{"formula": "Si2GeO6", "sg": "C2", "xc": "rigid-ion Morse (force field)", "energy of mixing from SiO2 and GeO2 in the P3121 structure [meV/atom]": 7.774}